Computed values

When K3Ac(BO3)2 in P-3m1 is calculated with r²SCAN, the field gradient Vzz (O) is -5.61 ×10²¹ V/m², the field gradient's asymmetry (O) is 0.61, the quadrupole coupling size (O) is 3.47 MHz and the highest NQR line (O) is 0.980 MHz. When Cu2HfSi in Cmcm is calculated with r²SCAN, the electrons per atom (filled shells, Cu 3d) is 9.7, the band centre from the Fermi level (filled shells, Cu 3d) is -4.00 eV, the electrons per atom (filled shells, Hf 5d) is 3.3, the band centre from the Fermi level (filled shells, Hf 5d) is -2.99 eV, the electrons per atom (filled shells, Si 3p) is 3.4 and the band centre from the Fermi level (filled shells, Si 3p) is -4.10 eV. We ran r²SCAN on La2CoPtC in P4/mmm and found that its quadrupole coupling size (Co) is 85.6 MHz, its highest NQR line (Co) is 18.3 MHz, its field gradient Vzz (C) is -2.96 ×10²¹ V/m² and its field gradient's asymmetry (C) is 0.00. When KC3O4N5 in P21/c is calculated with r²SCAN, the bulk over shear modulus is 2.24, the longitudinal sound speed is 3.25 km/s, the transverse sound speed is 1.72 km/s, the mean sound speed is 1.92 km/s, the Debye temperature is 244 K and the minimum lattice thermal conductivity is 0.67 W/(m K). When YScIn2 in Pmmm is calculated with r²SCAN (remark: metallic, and in good metals electrons carry most of the heat), the bulk over shear modulus is 2.02, the longitudinal sound speed is 4.20 km/s, the transverse sound speed is 2.29 km/s, the mean sound speed is 2.56 km/s, the Debye temperature is 263 K and the minimum lattice thermal conductivity is 0.58 W/(m K). When Ti5Ni4Ir in P4/mmm is calculated with r²SCAN, the colour CIELAB (L*) is 71, the colour CIELAB (a*) is -1, the colour CIELAB (b*) is -9 and the colour CIELAB (C*) is 9. We ran r2SCAN+U on KCeCu2F8 in I422 and found that its field gradient Vzz (K) is 1.56 ×10²¹ V/m², its field gradient's asymmetry (K) is 0.03, its quadrupole coupling size (K) is 2.28 MHz, its highest NQR line (K) is 1.14 MHz, its field gradient Vzz (Cu) is -12.0 ×10²¹ V/m² and its field gradient's asymmetry (Cu) is 0.04. We ran r²SCAN on TaV6Al in Amm2 and found that its quadrupole coupling size (Al) is 3.39 MHz and its highest NQR line (Al) is 1.01 MHz. When Mn2Co3Zn3 in Pmmm is calculated with r²SCAN, the net moment is 1.45 μB/atom. We ran r²SCAN on CoNi in C2/m and found that its interband ε2 (0.5 eV) is 40, its interband ε2 (0.75 eV) is 34, its interband ε2 (1 eV) is 35, its interband ε2 (1.25 eV) is 36, its interband ε2 (1.5 eV) is 34 and its interband ε2 (2 eV) is 29. We ran r²SCAN on Sc3Ni7P4 in C2/m and found that its nearest neighbours (Ni–P) is 2.24 Å and its nearest neighbours (Sc–P) is 2.68 Å. When La6Rh2Sn in C2/m is calculated with r²SCAN, the nearest neighbours (La–Rh) is 2.53 Å and the nearest neighbours (La–Sn) is 3.42 Å. We ran r²SCAN on SrCa2Sn9 in P4/mmm and found that its resistivity times mean free path along worst axis is 23.3 ×10⁻¹⁶ Ω m². We ran r²SCAN on AgSnSbS4 in Imma and found that its quadrupole coupling size (Sb) is 29.3 MHz and its highest NQR line (Sb) is 8.01 MHz. We ran HSE06 on Ba2Cu2ZrSe5 in C2/m and found that its theoretical least direct gap is 0.86 eV, its theoretical band gap with spin-orbit coupling is 0.54 eV and its theoretical least direct gap with spin-orbit coupling is 0.77 eV. We ran r²SCAN on Ca2NpF8 in I4/mmm and found that its magnetisation is 0.21 T.